compound; system; method; remark; e²Qq/h (⁵⁵Mn) [MHz]
GaN; Ga-site Cd complexed with Ga-site Mn (Cd_Ga–Mn_Ga), charge -1, spin 2, about Cs symmetry, nucleus: Mn with 4 N at 1.87 to 2.01 Å, part of the defect and with the most spin; PBEsol on HSE06 geometries; not checked against measurements; -21.0